bare Si(100), with buckled dimers (p(2×2)) versus amorphous Si2N2O with 1.7 NH2, 3.4 OH and 3.4 NH per nm², initial uptake of SiCl4 with no inhibitor, precursor partial pressure 10 Pa by transition-state theory on HSE06-D3(BJ)//r2SCAN+rVV10 (no better than guessing on published processes) (remark: r2SCAN+rVV10 missed its lab check on sticking probabilities; first steps on ideal surfaces, not a film's selectivity; one patch of a glass that a learned potential made; the slab has a lower form; this approach missed its lab check on selectivity; uptake on bare Si may be too low) → log10 of the uptake rate on bare Si over that on Si2N2O (400 °C) 2.5, log10 of the uptake rate on bare Si over that on Si2N2O (500 °C) 2.4, log10 of the uptake rate on bare Si over that on Si2N2O (600 °C) 2.3